Computed values

compound  case  theory  e²qQ/h for ¹⁷O [MHz]  Voronoi spin population of the atom [electrons]
monoclinic HfO2  Sc–Sn defect pair (Sc_Hf–Sn_Hf), charge 0, spin 1/2, about C1 symmetry, nucleus: O with 3 Hf at 2.03 to 2.16 Å, 2.78 Å from the atom with the most spin  r²SCAN on HSE06 geometries  -1.28  0.064
sapphire (Al2O3)  Ga–La defect pair (Ga_Al–La_Al), charge +2, spin 1, about C1 symmetry, nucleus: O with 4 Al at 1.85 to 2.00 Å, 2.51 Å from the atom with the most spin  r²SCAN on HSE06 geometries  1.50  0.068